Simulation summary

Task: estimate the HSE06 on r2SCAN+rVV10 geometries result for Mg-doped wurtzite ZnS with Mg on 41.7% of cation sites (0 GPa, one Zn28Mg20S48 quasirandom supercell, lowest of the unconstrained ferroelectric switching paths found, 48 formula units) (remark: not checked against measurements).
Answer: activation barrier for ferroelectric switching 60.0 meV per formula unit

Task: estimate the rev-vdW-DF2 result for AlH3 adspecies on the Al termination of Ni2Al3(10-11) (remark: this method missed its lab check).
Answer: adsorption energy E_ads (negative = bound) -2.38 eV and formation energy using bulk aluminum and the gas-phase H2 molecule as references -0.99 eV